compound, space group, functional, volume [Å³ per atom]
orthorhombic Ge3 Hf1 O8, Cmmm, PBEsol, 10.2